Crystal	Space group	Method	Result
Ca2La2Ni2O7	C2/m	r²SCAN+U	calculated minimum direct band gap 1.91 eV
La3AuI3	P2_1/m	PBE	atomic volume 38.2 Å³ per atom
GdPt8Sn	P4/m	PBE	net spin moment 0.00 μB/atom
K2NaBiCl6	Fm-3m	HSEsol	atomic volume 30.5 Å³ per atom